Computed values

DFT-r2SCAN predicts that Ni incorporated on the Pd sublattice (Ni_Pd) in L12 Pd3Sn in #221 (4.17% Ni substitution) has a lattice parameter a of 3.992 Å, an avg. dopant–NN distance (12 neighbors) of 2.785 Å and a volume change per atom of -0.667 %.

DFT-r2SCAN predicts that the scandium gallium aluminum nitride ScGa3Al3N7 in #8 has a lattice parameter a of 10.54 Å, a cell length b of 3.175 Å and a unit-cell edge length c of 9.546 Å.

DFT-r2SCAN gives the palladium thallium selenide Pd2TlSe3 in #164 a lattice parameter a of 7.414 Å.

DFT-r2SCAN predicts that the lanthanum palladium copper arsenide La2PdCu3As4 in #21 (remark: doubtful: the k-mesh, or the interpolation on it, may be too coarse) has a lattice parameter a of 6.138 Å and a cell length b of 6.198 Å.